Relaxed structures from a DFT study of interstitial Pt at the 90° Shockley partial in Si (Fd-3m)

They can include metastable forms and reference structures, such as a clean host or a free molecule. Learned potentials proposed many of the starting structures, and made any amorphous part.

The defect in the dipole's cell (PtSi576, charge -2), relaxed in r2SCAN:
577
Lattice="18.8433 -18.9121 -0.0004 21.0148 18.9121 -0.0003 0 0 15.3992" pbc="T T T"
Si 16.463 -12.999 0.037
Si 23.093 -12.981 0.043
Si 18.674 -12.209 0.034
Si 25.262 -12.138 0.038
Si 11.913 -9.911 0.025
Si 7.476 -6.677 0.047
Si 9.703 -5.803 0.043
Si 30.761 3.079 0.023
Si 30.689 5.603 0.024
Si 32.911 6.58 0.034
Si 26.25 9.048 0.002
Si 28.496 9.832 0.029
Si 15.169 12.184 0.027
Si 21.756 12.211 0.032
Si 17.349 13.003 0.032
Si 23.972 12.998 0.043
Si 21.023 -16.148 0.092
Si 16.571 -15.358 0.074
Si 9.694 -3.384 0.065
Si 5.075 -2.752 0.102
Si 31.794 -2.806 0.053
Si 35.381 2.75 0.075
Si 8.649 2.904 0.128
Si 4.352 3.576 0.096
Si 17.262 15.352 0.075
Si 23.879 15.358 0.082
Si 19.437 16.164 0.082
Si 31.565 -0.467 0.217
Si 37.989 -0.387 0.163
Si 2.501 0.406 0.178
Si 35.742 0.397 0.198
Si 4.753 -0.393 0.251
Si 27.363 0.47 0.323
Si 9.092 0.624 0.527
Si 11.356 0.633 1.427
Si 28.926 -0.462 1.743
Si 15.724 -0.397 1.697
Si 19.874 -3.552 1.843
Si 26.437 -3.551 1.844
Si 13.141 -3.483 1.824
Si 28.638 -2.792 1.824
Si 15.437 -2.746 1.824
Si 22.1 -2.745 1.843
Si 22.295 -0.391 1.83
Si 17.98 0.394 1.767
Si 24.521 0.401 1.786
Si 18.268 2.743 1.824
Si 11.773 2.917 1.785
Si 20.502 3.548 1.843
Si 13.985 3.606 1.806
Si 14.048 5.946 1.845
Si 15.289 -9.855 1.924
Si 21.95 -9.838 1.921
Si 28.521 -9.775 1.869
Si 10.811 -9.052 1.947
Si 17.518 -9.065 1.916
Si 24.144 -9.023 1.914
Si 17.546 -6.702 1.879
Si 24.162 -6.679 1.879
Si 30.731 -6.747 1.859
Si 13.078 -5.867 1.877
Si 19.774 -5.91 1.876
Si 26.366 -5.892 1.861
Si 32.908 -5.934 1.942
Si 24.938 2.746 1.855
Si 27.212 3.534 1.895
Si 20.622 5.907 1.874
Si 27.318 5.895 1.922
Si 29.603 6.569 1.927
Si 16.255 6.711 1.868
Si 22.856 6.698 1.886
Si 9.687 6.819 1.862
Si 29.617 8.986 1.943
Si 16.278 9.056 1.903
Si 22.895 9.061 1.919
Si 11.901 9.844 1.864
Si 25.128 9.845 1.931
Si 18.477 9.856 1.915
Si 17.713 -16.143 2.008
Si 19.907 -15.348 2.009
Si 13.091 -13.047 1.964
Si 19.794 -12.993 1.965
Si 15.314 -12.224 1.954
Si 21.99 -12.193 1.962
Si 10.825 -6.643 1.953
Si 6.322 -5.898 1.976
Si 32.846 -3.594 1.984
Si 6.252 -3.523 2.013
Si 34.999 -2.755 2.002
Si 8.47 -2.654 2.025
Si 32.008 2.624 2.012
Si 5.448 2.773 2.031
Si 34.209 3.498 2.007
Si 7.572 3.672 2.039
Si 7.511 6.006 1.968
Si 18.445 12.21 1.952
Si 25.108 12.215 1.962
Si 20.644 13.004 1.962
Si 20.546 15.36 2.002
Si 22.743 16.153 2.014
Si 1.435 -0.397 2.098
Si 34.639 -0.412 2.134
Si 39.048 0.411 2.086
Si 5.819 0.424 2.2
Si 32.351 0.288 2.275
Si 8.094 -0.313 2.385
Si 12.366 -0.307 3.422
Si 14.654 0.407 3.599
Si 27.869 0.359 3.61
Si 29.628 -3.722 3.741
Si 12.02 -2.652 3.74
Si 19.021 -0.401 3.719
Si 25.622 -0.38 3.692
Si 14.986 2.753 3.724
Si 10.773 3.77 3.734
Si 18.636 -9.846 3.846
Si 25.226 -9.814 3.842
Si 14.161 -9.064 3.844
Si 20.849 -9.049 3.841
Si 27.421 -9.033 3.798
Si 14.188 -6.681 3.808
Si 20.874 -6.693 3.805
Si 27.419 -6.714 3.784
Si 29.635 -6.026 3.78
Si 16.439 -5.911 3.799
Si 23.085 -5.885 3.801
Si 16.534 -3.547 3.759
Si 23.179 -3.532 3.77
Si 18.79 -2.757 3.765
Si 25.392 -2.73 3.759
Si 21.251 0.412 3.75
Si 28.36 2.675 3.781
Si 21.569 2.759 3.776
Si 17.207 3.54 3.752
Si 23.829 3.545 3.774
Si 17.317 5.897 3.787
Si 23.955 5.91 3.812
Si 10.778 6.077 3.774
Si 19.532 6.699 3.802
Si 26.204 6.698 3.838
Si 12.995 6.76 3.772
Si 12.997 9.083 3.79
Si 19.569 9.058 3.835
Si 15.194 9.858 3.825
Si 21.785 9.851 3.847
Si 21.023 -16.151 3.942
Si 16.577 -15.356 3.931
Si 16.459 -12.998 3.886
Si 23.09 -12.987 3.892
Si 18.672 -12.206 3.883
Si 25.259 -12.148 3.888
Si 11.924 -9.874 3.874
Si 7.478 -6.679 3.892
Si 9.705 -5.804 3.89
Si 9.697 -3.384 3.913
Si 31.759 -2.86 3.936
Si 35.387 2.749 3.936
Si 30.724 3.345 3.884
Si 4.352 3.572 3.946
Si 30.709 5.762 3.881
Si 32.943 6.637 3.884
Si 26.244 9.066 3.862
Si 28.498 9.829 3.87
Si 15.161 12.196 3.861
Si 21.758 12.21 3.881
Si 17.343 13.008 3.878
Si 23.974 12.998 3.892
Si 17.249 15.359 3.921
Si 23.882 15.357 3.93
Si 19.428 16.163 3.93
Si 5.078 -2.752 3.95
Si 37.962 -0.391 4.008
Si 2.507 0.404 4.026
Si 35.702 0.393 4.047
Si 8.65 2.905 3.975
Si 4.758 -0.393 4.1
Si 31.266 -0.583 4.258
Si 9.095 0.625 4.373
Si 11.355 0.635 5.274
Si 29.021 -0.578 5.359
Si 15.713 -0.396 5.558
Si 17.966 0.397 5.636
Si 24.588 0.415 5.629
Si 11.77 2.918 5.634
Si 28.521 -9.782 5.72
Si 30.733 -6.766 5.713
Si 17.552 -6.696 5.729
Si 24.162 -6.684 5.728
Si 13.078 -5.864 5.728
Si 19.782 -5.902 5.726
Si 26.366 -5.908 5.708
Si 26.426 -3.569 5.68
Si 13.139 -3.481 5.676
Si 19.884 -3.543 5.694
Si 28.642 -2.874 5.658
Si 15.434 -2.745 5.678
Si 22.116 -2.733 5.693
Si 22.347 -0.379 5.661
Si 18.261 2.746 5.681
Si 24.941 2.757 5.695
Si 27.25 3.499 5.707
Si 13.981 3.609 5.654
Si 20.495 3.552 5.701
Si 14.046 5.949 5.694
Si 20.619 5.911 5.727
Si 16.252 6.713 5.712
Si 22.854 6.701 5.739
Si 9.688 6.813 5.713
Si 16.277 9.057 5.743
Si 11.903 9.83 5.718
Si 13.091 -13.033 5.816
Si 19.794 -12.993 5.814
Si 15.318 -12.22 5.806
Si 21.989 -12.194 5.811
Si 15.292 -9.849 5.774
Si 21.949 -9.839 5.77
Si 17.522 -9.06 5.766
Si 10.812 -9.042 5.801
Si 24.143 -9.027 5.763
Si 10.823 -6.636 5.806
Si 32.914 -5.961 5.796
Si 6.325 -5.899 5.823
Si 32.85 -3.628 5.847
Si 31.954 2.645 5.847
Si 34.184 3.507 5.84
Si 27.322 5.872 5.751
Si 7.512 6.003 5.818
Si 29.594 6.609 5.8
Si 29.607 9.014 5.803
Si 22.895 9.063 5.77
Si 18.476 9.857 5.761
Si 25.125 9.857 5.787
Si 18.444 12.211 5.796
Si 25.107 12.222 5.815
Si 20.644 13.004 5.808
Si 20.547 15.36 5.845
Si 17.719 -16.143 5.858
Si 19.912 -15.348 5.86
Si 6.255 -3.524 5.86
Si 34.99 -2.757 5.853
Si 8.472 -2.654 5.873
Si 1.435 -0.399 5.938
Si 39.046 0.41 5.92
Si 5.454 2.771 5.879
Si 7.576 3.671 5.888
Si 22.745 16.152 5.86
Si 34.616 -0.41 5.988
Si 5.828 0.423 6.046
Si 32.313 0.297 6.139
Si 8.101 -0.313 6.232
Si 12.354 -0.304 7.274
Si 28.033 0.314 7.356
Si 25.732 -0.382 7.496
Si 14.638 0.411 7.45
Si 27.424 -9.032 7.649
Si 27.426 -6.712 7.636
Si 29.645 -6.031 7.633
Si 16.445 -5.906 7.65
Si 23.096 -5.877 7.65
Si 29.646 -3.727 7.602
Si 16.54 -3.542 7.609
Si 23.198 -3.521 7.617
Si 18.799 -2.752 7.615
Si 25.421 -2.728 7.601
Si 12.016 -2.65 7.591
Si 19.051 -0.398 7.566
Si 21.301 0.412 7.591
Si 28.384 2.661 7.617
Si 14.976 2.757 7.575
Si 21.589 2.763 7.62
Si 17.195 3.547 7.601
Si 23.855 3.551 7.628
Si 10.772 3.767 7.587
Si 17.311 5.904 7.636
Si 10.778 6.074 7.627
Si 12.994 6.757 7.627
Si 12.997 9.079 7.647
Si 16.463 -12.993 7.736
Si 23.093 -12.985 7.741
Si 18.677 -12.202 7.733
Si 25.261 -12.146 7.737
Si 11.928 -9.864 7.726
Si 18.641 -9.842 7.696
Si 25.23 -9.812 7.692
Si 14.166 -9.058 7.695
Si 20.854 -9.044 7.69
Si 7.475 -6.668 7.747
Si 14.192 -6.676 7.658
Si 20.883 -6.686 7.655
Si 9.704 -5.799 7.743
Si 30.717 5.78 7.738
Si 23.96 5.913 7.661
Si 32.95 6.649 7.739
Si 19.527 6.704 7.651
Si 26.216 6.683 7.677
Si 19.567 9.06 7.682
Si 26.249 9.06 7.706
Si 15.2 9.84 7.674
Si 28.494 9.845 7.729
Si 21.783 9.852 7.696
Si 15.173 12.17 7.708
Si 21.758 12.211 7.728
Si 17.348 13.003 7.725
Si 23.973 13.001 7.743
Si 21.036 -16.149 7.786
Si 16.57 -15.352 7.77
Si 9.694 -3.381 7.765
Si 31.783 -2.877 7.796
Si 5.081 -2.755 7.798
Si 37.977 -0.391 7.841
Si 35.372 2.753 7.775
Si 8.648 2.904 7.828
Si 30.734 3.365 7.751
Si 4.362 3.574 7.793
Si 17.258 15.355 7.764
Si 23.883 15.359 7.778
Si 19.435 16.161 7.773
Si 4.767 -0.395 7.942
Si 2.521 0.406 7.861
Si 35.72 0.399 7.876
Si 31.339 -0.595 8.17
Si 9.09 0.624 8.228
Si 11.35 0.634 9.13
Si 29.085 -0.58 9.199
Si 15.712 -0.395 9.398
Si 26.448 -3.559 9.531
Si 13.138 -3.48 9.525
Si 19.896 -3.538 9.542
Si 28.668 -2.868 9.515
Si 15.433 -2.743 9.524
Si 22.133 -2.728 9.541
Si 22.412 -0.379 9.496
Si 17.964 0.399 9.468
Si 24.69 0.407 9.46
Si 18.257 2.748 9.52
Si 24.968 2.755 9.544
Si 11.769 2.917 9.488
Si 13.98 3.609 9.51
Si 20.49 3.555 9.536
Si 14.045 5.95 9.549
Si 15.296 -9.844 9.624
Si 21.955 -9.834 9.62
Si 28.522 -9.779 9.573
Si 17.527 -9.055 9.616
Si 24.149 -9.021 9.613
Si 30.736 -6.757 9.575
Si 17.557 -6.692 9.579
Si 24.171 -6.676 9.578
Si 32.931 -5.988 9.639
Si 13.078 -5.862 9.578
Si 19.79 -5.897 9.576
Si 26.377 -5.899 9.559
Si 27.276 3.488 9.558
Si 20.617 5.913 9.573
Si 27.332 5.865 9.593
Si 16.252 6.712 9.568
Si 22.851 6.704 9.586
Si 9.688 6.815 9.565
Si 16.278 9.055 9.6
Si 22.893 9.066 9.618
Si 11.902 9.837 9.573
Si 18.478 9.854 9.611
Si 25.126 9.85 9.632
Si 18.448 12.205 9.643
Si 17.734 -16.138 9.69
Si 19.922 -15.343 9.698
Si 13.1 -13.026 9.668
Si 19.8 -12.988 9.662
Si 15.326 -12.214 9.656
Si 21.995 -12.189 9.66
Si 10.813 -9.04 9.654
Si 10.823 -6.634 9.656
Si 6.322 -5.898 9.68
Si 32.888 -3.666 9.686
Si 6.252 -3.523 9.715
Si 35.014 -2.763 9.698
Si 8.469 -2.654 9.727
Si 39.084 0.417 9.741
Si 31.975 2.651 9.707
Si 5.45 2.771 9.732
Si 34.2 3.515 9.693
Si 7.573 3.671 9.741
Si 7.512 6.004 9.67
Si 29.599 6.613 9.658
Si 29.609 9.017 9.656
Si 25.106 12.219 9.664
Si 20.647 13.002 9.657
Si 20.553 15.356 9.691
Si 22.749 16.153 9.706
Si 1.458 -0.396 9.772
Si 34.689 -0.409 9.824
Si 5.818 0.422 9.899
Si 32.423 0.316 9.99
Si 8.092 -0.313 10.087
Si 12.359 -0.306 11.124
Si 28.129 0.321 11.235
Si 14.647 0.408 11.3
Si 12.017 -2.652 11.442
Si 19.043 -0.401 11.391
Si 25.801 -0.384 11.359
Si 21.288 0.408 11.399
Si 14.984 2.754 11.425
Si 10.771 3.77 11.438
Si 18.646 -9.837 11.546
Si 25.233 -9.807 11.543
Si 14.166 -9.059 11.546
Si 20.859 -9.039 11.54
Si 27.427 -9.023 11.501
Si 14.191 -6.678 11.507
Si 20.889 -6.681 11.505
Si 27.434 -6.701 11.49
Si 29.646 -5.997 11.491
Si 16.442 -5.907 11.497
Si 23.104 -5.871 11.5
Si 29.664 -3.685 11.479
Si 16.537 -3.544 11.454
Si 23.21 -3.515 11.467
Si 18.794 -2.754 11.457
Si 25.436 -2.72 11.452
Si 28.402 2.665 11.475
Si 21.571 2.759 11.452
Si 17.205 3.544 11.452
Si 23.827 3.545 11.455
Si 17.315 5.902 11.489
Si 23.956 5.908 11.503
Si 10.777 6.077 11.479
Si 19.531 6.702 11.503
Si 26.213 6.677 11.518
Si 12.993 6.762 11.479
Si 12.997 9.086 11.502
Si 19.568 9.06 11.535
Si 15.2 9.845 11.531
Si 21.784 9.852 11.548
Si 21.023 -16.148 11.638
Si 16.604 -15.344 11.606
Si 16.473 -12.987 11.585
Si 23.092 -12.984 11.592
Si 18.684 -12.196 11.582
Si 25.261 -12.143 11.588
Si 11.929 -9.868 11.577
Si 7.475 -6.677 11.601
Si 9.703 -5.804 11.596
Si 9.693 -3.384 11.617
Si 31.835 -2.907 11.616
Si 35.424 2.761 11.606
Si 30.757 3.357 11.617
Si 4.353 3.574 11.645
Si 30.724 5.769 11.589
Si 32.954 6.646 11.591
Si 26.248 9.054 11.551
Si 28.496 9.831 11.587
Si 15.175 12.177 11.57
Si 21.756 12.212 11.581
Si 17.356 12.995 11.572
Si 23.972 12.999 11.593
Si 17.274 15.342 11.61
Si 23.88 15.359 11.63
Si 19.448 16.159 11.62
Si 5.076 -2.751 11.651
Si 38.046 -0.387 11.665
Si 2.502 0.406 11.721
Si 35.831 0.417 11.678
Si 8.648 2.905 11.679
Si 4.754 -0.393 11.799
Si 31.479 -0.623 11.945
Si 9.089 0.625 12.078
Si 11.352 0.634 12.978
Si 29.345 -0.442 13.063
Si 15.723 -0.398 13.247
Si 24.603 0.409 13.242
Si 22.357 -0.381 13.315
Si 17.98 0.394 13.315
Si 11.771 2.917 13.336
Si 28.523 -9.773 13.424
Si 17.553 -6.694 13.427
Si 24.183 -6.659 13.429
Si 30.735 -6.737 13.428
Si 13.075 -5.869 13.428
Si 19.783 -5.901 13.422
Si 26.393 -5.863 13.409
Si 13.139 -3.485 13.375
Si 19.885 -3.542 13.386
Si 26.493 -3.512 13.379
Si 15.435 -2.747 13.374
Si 22.117 -2.735 13.381
Si 28.704 -2.722 13.367
Si 18.269 2.744 13.373
Si 24.91 2.751 13.375
Si 20.505 3.548 13.391
Si 27.185 3.484 13.354
Si 13.983 3.606 13.357
Si 14.047 5.947 13.397
Si 20.622 5.908 13.424
Si 27.315 5.853 13.435
Si 16.254 6.713 13.419
Si 22.857 6.697 13.436
Si 9.688 6.82 13.415
Si 11.901 9.852 13.425
Si 13.113 -13.028 13.515
Si 19.799 -12.988 13.514
Si 15.33 -12.21 13.506
Si 21.994 -12.186 13.51
Si 15.299 -9.843 13.474
Si 21.958 -9.83 13.47
Si 10.807 -9.057 13.506
Si 17.526 -9.055 13.465
Si 24.154 -9.009 13.462
Si 10.822 -6.646 13.508
Si 32.93 -5.964 13.501
Si 6.321 -5.897 13.528
Si 35.036 -2.775 13.539
Si 32.071 2.626 13.515
Si 34.25 3.524 13.511
Si 7.512 6.006 13.52
Si 29.594 6.564 13.518
Si 29.608 8.984 13.512
Si 16.278 9.057 13.455
Si 22.895 9.061 13.468
Si 25.127 9.845 13.482
Si 18.478 9.856 13.465
Si 18.446 12.209 13.501
Si 25.106 12.215 13.513
Si 20.644 13.005 13.511
Si 20.548 15.361 13.549
Si 17.717 -16.14 13.553
Si 19.91 -15.345 13.556
Si 32.887 -3.638 13.552
Si 6.25 -3.522 13.564
Si 8.468 -2.654 13.576
Si 1.437 -0.396 13.642
Si 34.847 -0.417 13.61
Si 39.051 0.412 13.624
Si 5.447 2.773 13.582
Si 7.571 3.673 13.59
Si 22.745 16.154 13.562
Si 32.652 0.323 13.706
Si 5.816 0.424 13.75
Si 8.091 -0.313 13.936
Si 12.363 -0.306 14.971
Si 14.652 0.407 15.146
Pt 29.604 0.746 15.092
Si 25.404 -0.502 15.209
Si 19.052 -0.405 15.248
Si 27.428 -9.01 15.349
Si 27.435 -6.684 15.337
Si 29.643 -5.959 15.338
Si 16.437 -5.916 15.347
Si 23.068 -5.91 15.348
Si 23.147 -3.571 15.316
Si 29.647 -3.636 15.31
Si 16.536 -3.55 15.305
Si 18.794 -2.758 15.309
Si 25.36 -2.823 15.299
Si 12.018 -2.652 15.29
Si 21.299 0.404 15.264
Si 28.117 2.658 15.328
Si 14.986 2.753 15.273
Si 21.588 2.755 15.316
Si 17.207 3.542 15.301
Si 23.847 3.543 15.327
Si 10.772 3.769 15.286
Si 17.317 5.9 15.338
Si 10.779 6.075 15.326
Si 12.995 6.759 15.325
Si 12.998 9.081 15.345
Si 18.633 -9.851 15.395
Si 25.234 -9.801 15.392
Si 14.151 -9.08 15.394
Si 20.844 -9.059 15.389
Si 14.184 -6.693 15.357
Si 20.862 -6.708 15.353
Si 23.961 5.905 15.358
Si 19.533 6.7 15.352
Si 26.218 6.67 15.375
Si 19.569 9.058 15.385
Si 15.198 9.85 15.384
Si 21.785 9.851 15.397
